Calculations on AcLa2K3Se6 (C2/m, #12) with r²SCAN with spin–orbit coupling yield a SOC-induced valence-band spin splitting of 0.00 meV, a k-linear spin-splitting coefficient of the valence band of 0.00 eV Å, a conduction-band spin splitting Δc of 0.00 meV and a spin-splitting strength α in the conduction band of 0.00 eV Å. With r²SCAN with spin–orbit coupling, we obtain for PdLu2O4 (Cmce, #64) a SOC-induced valence-band spin splitting of 0.00 meV, a k-linear spin-splitting coefficient of the valence band of 0.00 eV Å, a conduction-band spin splitting Δc of 0.00 meV and a spin-splitting strength α in the conduction band of 0.00 eV Å. With r²SCAN with spin–orbit coupling, we obtain for IrPaBa2S6 (Fm-3m, #225) a SOC-induced valence-band spin splitting of 0.00 meV, a k-linear spin-splitting coefficient of the valence band of 0.00 eV Å, a conduction-band spin splitting Δc of 0.00 meV and a spin-splitting strength α in the conduction band of 0.00 eV Å. Calculations on C14H13BrClN3O3 (P-1, #2) with r²SCAN with spin–orbit coupling yield a SOC-induced valence-band spin splitting of 0.00 meV, a k-linear spin-splitting coefficient of the valence band of 0.00 eV Å, a conduction-band spin splitting Δc of 0.00 meV and a spin-splitting strength α in the conduction band of 0.00 eV Å.